Calculated properties

crystal  space group  experimental value  theory  result
pyrochlore Rh2Pb2O7  -  -  r2SCAN shifted to the HSE06 gap  refractive index in the long-wavelength limit 3.93; electronic dielectric constant 15.5; index of refraction at 589 nm 4.42; photon energy at which the direct absorption coefficient reaches 1 μm⁻¹ 1.42 eV; computed absorption threshold measured from the band-gap energy 0.28 eV; photon energy at which the direct absorption coefficient reaches 10 μm⁻¹ 1.53 eV
tetragonal Fe8CoZn3O16  P-4m2  -  r2SCAN+U shifted to the HSE06 gap  refractive index in the long-wavelength limit 2.18; electronic dielectric constant 4.73; index of refraction at 589 nm 2.29; Δn(λ → ∞) 0.014; birefringence value (Δn) at λ = 589 nm 0.025; photon energy at which the direct absorption coefficient reaches 1 μm⁻¹ 2.97 eV
triclinic RePb2F8  P-1  -  r2SCAN+rVV10 shifted to the HSE06 gap  refractive index in the long-wavelength limit 1.77; electronic dielectric constant 3.14; index of refraction at 589 nm 1.80; Δn(λ → ∞) 0.026; birefringence value (Δn) at λ = 589 nm 0.028; V-number 44
Ruddlesden–Popper Nb2SrLi2O7  I4/mmm  -  r2SCAN shifted to the HSE06 gap  refractive index in the long-wavelength limit 2.11; electronic dielectric constant 4.44; index of refraction at 589 nm 2.17; Δn(λ → ∞) 0.023; birefringence value (Δn) at λ = 589 nm 0.013; V-number 23
trigonal Ga2CuTlBr8  P-3  -  r2SCAN+rVV10 shifted to the HSE06 gap  refractive index in the long-wavelength limit 2.00; electronic dielectric constant 3.98; index of refraction at 589 nm 2.06; Δn(λ → ∞) 0.012; birefringence value (Δn) at λ = 589 nm 0.014; V-number 22
triclinic C7H14ClNO6  P-1  -  r2SCAN+rVV10 shifted to the HSE06 gap  refractive index in the long-wavelength limit 1.59; electronic dielectric constant 2.52; index of refraction at 589 nm 1.60; Δn(λ → ∞) 0.097; birefringence value (Δn) at λ = 589 nm 0.103; V-number 60
monoclinic C12H10Cl2N2S2  P2_1/c  -  r2SCAN+rVV10 shifted to the HSE06 gap  refractive index in the long-wavelength limit 1.87; electronic dielectric constant 3.51; index of refraction at 589 nm 1.96; Δn(λ → ∞) 0.284; birefringence value (Δn) at λ = 589 nm 0.362; V-number 13
tetragonal BiAsO4 (bismuth(III) arsenate)  I4_1/amd  BiAsO4 (β, I41/a): refractive index 2.2 (at 589 nm, only one index listed)  r2SCAN shifted to the HSE06 gap  refractive index in the long-wavelength limit 2.05; electronic dielectric constant 4.20; index of refraction at 589 nm 2.10; Δn(λ → ∞) 0.086; birefringence value (Δn) at λ = 589 nm 0.086; V-number 27